Within PET-OMat-S (machine-learned potential), MoV₃Se₈ [No. 12] (-1.6% biaxial strain in the (001) plane) is found to have a V/N of 19.0 Å^3/atom.
Within PBE, HfZr₂CN₂ [No. 107] (+1.6% biaxial strain in the (001) plane) is found to have a unit cell dimension a of 3.311 Å, a cell length c of 13.81 Å, a crystallographic density Dx of 8.794 g/cm³, an average nearest-neighbor distance ⟨dNN⟩ of 2.287 Å, a shortest center-to-vertex distance in the Zr coordination polyhedron of 2.293 Å and a longest center-to-vertex distance in the Zr coordination polyhedron of 2.345 Å.
Within PBE, SnGe [No. 216] is found to have a bulk modulus B of 45 GPa.
β-stannous selenide was studied in r2SCAN+rVV10, where its ΔE (vs. Pnma phase) equals 13.07 meV/atom.